formula; space group; functional; result; lab value
C2TaZr; I4_1/amd; r2SCAN; "density ρ 10.27 g/cc; decomposition energy (negative if stable) 31 meV atom⁻¹; atomisation energy per atom 8.09 eV/atom; DOS(E_F) 0.28 per eV per atom"; -
Ru3W; P6_3/mmc; vdW-DF-cx; "density ρ 14.50 g/cc; decomposition energy (negative if stable) -8 meV atom⁻¹; DOS(E_F) 1.01 per eV per atom"; -
Pd5Si; C2/m; r2SCAN; "density ρ 10.65 g/cc; decomposition energy (negative if stable) 9 meV atom⁻¹; atomisation energy per atom 4.60 eV/atom; DOS(E_F) 0.47 per eV per atom"; Pd5Si (monoclinic, P21): density = 10.76 g/cm³ (calculated from X-ray cell)
FeLaO6SnSr; P2_1; r²SCAN+U; "density ρ 6.44 g/cc; decomposition energy (negative if stable) 21 meV atom⁻¹"; -